With r2SCAN, we obtain for CaAlO2 (space group P1, #1) a total magnetic moment per atom of 0.0 μB per atom. With r2SCAN+rVV10, we obtain for HfGeAs2 (space group P4/nmm, #129) a ΔE_f of -0.5 eV atom⁻¹. Calculations on MnO3 (space group P2/c) with PBEsol yield a volume of 10 Å^3/atom. With r2SCAN, we obtain for ordered Mg0.6Zn0.4O (space group Cmcm, #63) a volume of 11 Å^3/atom. With r2SCAN, we obtain for LaThCo4B4 (space group Cmmm, #65) a compression modulus of 162 GPa. Calculations on NiScRhO5 (space group P-1, #2) with r2SCAN+U yield a theoretical density of 5.45 g/cm3, an energy relative to competing phases of 108 meV atom⁻¹ and a total density of states (TDOS) at E_F of 0.21 per eV per atom. With r2SCAN+rVV10, we obtain for GeSb2Po2Te2 (space group R-3m, #166) a ΔE_f of -0.1 eV atom⁻¹. With r2SCAN, we obtain for Th2Tc2Ga (space group Immm, #71) a total magnetic moment per atom of 0.0 μB per atom.